{"compound": "Ba₂LaInS₅", "space_group": "Cmc2₁", "method": "r²SCAN+rVV10", "quadrupole coupling size (In) [MHz]": 214, "highest NQR line (In) [MHz]": 34.1}
{"compound": "ScAlTeO₆", "space_group": "P3̄1c", "method": "r²SCAN shifted to the HSE06 gap", "onset of direct absorption at 1 per μm [eV]": 5.49, "calculated onset above band gap [eV]": 0.20, "onset of direct absorption at 10 per μm [eV]": 5.95, "direct absorption at 589 nm [per μm]": 0.00, "efficiency of an ideal solar cell 0.5 μm thick by direct absorption [%]": 0.0}
{"compound": "Cu₂MnSnTe₃S", "space_group": "Cm", "method": "r²SCAN+rVV10", "electron effective mass [m_e]": 0.22}
{"compound": "Ca₆PtAg₃", "space_group": "P2₁/m", "method": "r²SCAN", "formation energy [eV/atom]": -0.36}